1. Ni5Te8 (space group No. 164), Zn dopant on a Ni site (site 3 of 3), 1 in 10: GGA-PBE density of states within about 0.4 eV of the Fermi level 0.623 states/eV per atom